Calculated properties

CCSD(T)//ωB97X-D3(BJ) run on the gas-phase dissociation HOCO → C(OH) + O, parent molecule: hydroxyformyl radical (remark: not checked against measurements) finished: ΔE_diss(0 K) = 6.51 eV
r²SCAN run on a-In–Ga–Zn–O with cation ratio In:Ga:Zn = 3:2:1, O atom (bonded to 2 In and 1 Ga; 2.98 Å from the defect) at interstitial H (charge -1; as a hydroxyl; nearest metals Ga at 2.4 Å, In at 2.8 Å, In at 2.9 Å, In at 3.1 Å and Ga at 3.1 Å) (remark: not checked against measurements; a learned potential made the glass; metals trap two of the electrons, and in HSE06 such forms are almost never as stable as charge +1; includes a lasting rearrangement of the glass; without the cell's charged background, about 0.2 eV higher per unit of positive charge; with the core hole its sign may differ) finished: initial-state contribution to the O 1s binding energy shift from the average over O atoms in the defect-free film = -0.06 eV, initial-state O 1s core-level binding energy shift relative to the same atom in the defect-free structure = -0.16 eV
dielectric-dependent range-separated hybrid r2SCAN run on Zr on Mo's site beside a vacancy of S in free-standing monolayer 2H-MoS2 (remark: such values missed their lab check) finished: double acceptor level (-1/-2) above E_v = 2.17 eV, double acceptor level (-1/-2) below E_c = 0.58 eV, absolute (-1/-2) transition level (vacuum level = 0) = -4.49 eV
HSE06 on r2SCAN geometries run on a-Ga-Zn-O (cation ratio Ga:Zn = 1:1), O atom (bonded to 2 Ga and 1 Zn at 1.81 to 2.02 Å), defect-free, quenched sample 1 (remark: such values missed their lab check; a learned potential made the glass) finished: ¹⁷O quadrupolar coupling constant C_Q = 5.23 MHz